Simulation summary

PBEsol ΔSCF on r2SCAN+rVV10 geometries run on SnO2(110) (rutile, clean surface), Cl atom (bonded to Sn of the surface) of the adsorbed product of the step HfCl4 → HfCl3* + Cl*, adsorption density 0.78 nm⁻² (remark: its lab check passed, but had no case like this; the product may have lower forms) finished: Cl 2p3/2 XPS peak position on a binding-energy scale zeroed at the adsorbate-free surface's vacuum level and calibrated with one measured line = 204.09 eV
RPBE ΔSCF on r2SCAN+rVV10 geometries run on bare TiN(100), Cl atom (in Cl3Hf; bonded to Hf, and to Ti of the surface; one of 3 alike) of the adsorbed product of the step HfCl4 → HfCl3* + Cl*, coverage 0.86 per nm² (remark: its lab check passed, but had no case like this; the program warned about the relaxation's electronic state; the product may have lower forms) finished: BE(Cl 2p3/2) relative to the Fermi edge with single-line experimental calibration = 199.84 eV
HSE06 ΔSCF on r2SCAN+rVV10 geometries run on a-SiO2 functionalized with OH at 4.1 groups/nm², Cl atom (in a molecule with no bond to the surface; bonded to Hf) of intact adsorbed HfCp2Cl2, adsorption density 0.69 nm⁻² (remark: its lab check passed, but had no case like this; one small patch, and a learned potential made the glass; the surface is metastable, as it has a lower form) finished: Cl 2p3/2 XPS peak position on a binding-energy scale zeroed at the adsorbate-free surface's vacuum level and calibrated with one measured line = 204.02 eV
RPBE ΔSCF on r2SCAN+rVV10 geometries run on clean NiSi(010) surface (indexed in Pnma with b as the shortest axis), Cl atom (in Cl3Ti; bonded to Ti, and to Ni of the surface) of reacted TiCl4 (split into Cl3Ti (on Ni and Si) and Cl (on Si)), adsorption density 0.89 nm⁻² (remark: its lab check passed, but had no case like this; the thin slab distorts; the surface is metastable, as it has a lower form; other products may be lower) finished: BE(Cl 2p3/2) relative to the Fermi edge with single-line experimental calibration = 198.48 eV
RPBE ΔSCF on r2SCAN+rVV10 geometries run on O-covered Mo(110) (0.50 ML, threefold sites, 2×1), Cl atom (bonded to 3 Mo of the surface) of reacted HCl (split into Cl (on Mo) and H (on Mo)), adsorption density 0.89 nm⁻² (remark: other products may be lower) finished: BE(Cl 2p3/2) relative to the Fermi edge with single-line experimental calibration = 198.93 eV
r2SCAN ΔSCF on r2SCAN+rVV10 geometries run on fluorinated monoclinic HfO2(001), with 7.6 bridging F per nm², Cl atom (bonded to Hf; one of 2 alike) of intact adsorbed HfCl4, coverage 0.95 per nm² (remark: its lab check passed, but had no case like this; one of several forms of this termination; the surface is metastable, as it has a lower form) finished: Cl 2p3/2 XPS peak position on a binding-energy scale zeroed at the adsorbate-free surface's vacuum level and calibrated with one measured line = 204.25 eV
RPBE ΔSCF on r2SCAN+rVV10 geometries run on clean Cu(111), Cl atom (bonded to Hf) of intact adsorbed HfCp2Cl2, adsorption density 1.14 nm⁻² (remark: its lab check passed, but had no case like this; the hole is probably overscreened in this small cell; a charge-transfer final state, so the main line may lie higher) finished: BE(Cl 2p3/2) relative to the Fermi edge with single-line experimental calibration = 199.09 eV
RPBE ΔSCF on r2SCAN+rVV10 geometries run on clean Ir(111), Cl atom (in Cl3Ge; bonded to Ge) of reacted GeCl4 (split into Cl3Ge (on Ir) and Cl (on Ir)), adsorption density 0.98 nm⁻² (remark: its lab check passed, but had no case like this; other products may be lower; a charge-transfer final state, so the main line may lie higher) finished: BE(Cl 2p3/2) relative to the Fermi edge with single-line experimental calibration = 198.66 eV
HSE06 ΔSCF on r2SCAN+rVV10 geometries run on a-Al2O3 functionalized with OH at 7.2 groups/nm², Cl atom (bonded to W; one of 4 alike) of intact adsorbed WOCl4, adsorption density 0.90 nm⁻² (remark: its lab check passed, but had no case like this; one small patch, and a learned potential made the glass; the surface is metastable, as it has a lower form; a bond of the surface opens) finished: Cl 2p3/2 XPS peak position on a binding-energy scale zeroed at the adsorbate-free surface's vacuum level and calibrated with one measured line = 204.21 eV
r2SCAN ΔSCF on r2SCAN+rVV10 geometries run on clean NiAl(110) slab, Cl atom (bonded to Ni and 2 Al of the surface; one of 2 alike) of reacted Cl2 (split into 2 × Cl (on Al and Ni)), adsorption density 1.08 nm⁻² (remark: its lab check passed, but had no case like this; other products may be lower) finished: BE(Cl 2p3/2) relative to the Fermi edge with single-line experimental calibration = 198.76 eV
r2SCAN ΔSCF on r2SCAN+rVV10 geometries run on amorphous Si3N4 with areal densities of 4.3 × 10¹⁴ NH2/cm² and 4.3 × 10¹⁴ NH/cm², Cl atom (bonded to Al; accepting 2 H bonds from N) of intact adsorbed AlMe2Cl, adsorption density 0.86 nm⁻² (remark: its lab check passed, but had no case like this; one small patch, and a learned potential made the glass; the surface is metastable, as it has a lower form) finished: Cl 2p3/2 XPS peak position on a binding-energy scale zeroed at the adsorbate-free surface's vacuum level and calibrated with one measured line = 202.74 eV
r2SCAN ΔSCF on r2SCAN+rVV10 geometries run on clean Si(100)-p(2×2) with buckled dimers, Cl atom (bonded to Si; Cl-Si 2.26 Å) of intact adsorbed Si2Cl6, adsorption density 0.85 nm⁻² (remark: its lab check passed, but had no case like this; at best metastable, as a reacted form is lower) finished: Cl 2p3/2 XPS peak position on a binding-energy scale zeroed at the adsorbate-free surface's vacuum level and calibrated with one measured line = 203.14 eV
PBEsol ΔSCF on r2SCAN+rVV10 geometries run on a-InGaZnO4 functionalized with OH at 6.9 groups/nm², Cl atom (bonded to Al; accepting an H bond from O; one of 2 alike) of intact adsorbed AlCl3, adsorption density 0.86 nm⁻² (remark: its lab check passed, but had no case like this; one small patch, and a learned potential made the glass; the surface is metastable, as it has a lower form; a bond of the surface opens) finished: Cl 2p3/2 XPS peak position on a binding-energy scale zeroed at the adsorbate-free surface's vacuum level and calibrated with one measured line = 203.90 eV
PBEsol ΔSCF on r2SCAN+rVV10 geometries run on clean Rh(111), Cl atom (bonded to Si) of intact adsorbed SiCl4, adsorption density 1.01 nm⁻² (remark: its lab check passed, but had no case like this; at best metastable, as a reacted form is lower; a charge-transfer final state, so the main line may lie higher) finished: BE(Cl 2p3/2) relative to the Fermi edge with single-line experimental calibration = 200.47 eV
RPBE ΔSCF on r2SCAN+rVV10 geometries run on Ru(0001) surface with a 1/4 ML p(2×2) oxygen adlayer in hcp hollow sites, Cl atom (bonded to Mo, and to Ru of the surface; one of 2 alike) of intact adsorbed MoO2Cl2, adsorption density 0.99 nm⁻² (remark: its lab check passed, but had no case like this; at best metastable, as a reacted form is lower) finished: BE(Cl 2p3/2) relative to the Fermi edge with single-line experimental calibration = 198.41 eV
RPBE ΔSCF on r2SCAN+rVV10 geometries run on clean Si-Co-Si trilayer-terminated CoSi2(111), Cl atom (bonded to Si and Co of the surface) of reacted SiMe2Cl2 (split into C2H6ClSi (on Co) and Cl (on Co and Si)), adsorption density 0.91 nm⁻² (remark: its lab check passed, but had no case like this; other products may be lower) finished: BE(Cl 2p3/2) relative to the Fermi edge with single-line experimental calibration = 198.84 eV
r2SCAN ΔSCF on r2SCAN+rVV10 geometries run on clean RuAl(110) slab, Cl atom (bonded to W, and to Ru of the surface; Cl-W 2.32 Å, Cl-surface Ru 2.41 Å) of intact adsorbed WOCl4, adsorption density 1.00 nm⁻² (remark: its lab check passed, but had no case like this; at best metastable, as a reacted form is lower) finished: BE(Cl 2p3/2) relative to the Fermi edge with single-line experimental calibration = 199.19 eV
PBEsol ΔSCF on r2SCAN+rVV10 geometries run on AlN(0001) with three NH2 and one NH3 per four outermost Al atoms, one on each, Cl atom (bonded to Mo; one of 2 alike) of intact adsorbed MoO2Cl2, adsorption density 1.00 nm⁻² (remark: its lab check passed, but had no case like this; the slab has an unscreened polarization field; the slab's own field lowers the top's lines by roughly 0.55 eV against the substrate's; less sure, as electrons probably drifted into a level that the hole pulls down) finished: Cl 2p3/2 XPS peak position on a binding-energy scale zeroed at the adsorbate-free surface's vacuum level and calibrated with one measured line = 202.88 eV
r2SCAN ΔSCF on r2SCAN+rVV10 geometries run on clean GaAs(110) slab, Cl atom (bonded to Ga of the surface) of the adsorbed product of the step HfCl4 → HfCl3* + Cl*, adsorption density 0.74 nm⁻² (remark: its lab check passed, but had no case like this; the product may have lower forms) finished: Cl 2p3/2 XPS peak position on a binding-energy scale zeroed at the adsorbate-free surface's vacuum level and calibrated with one measured line = 202.87 eV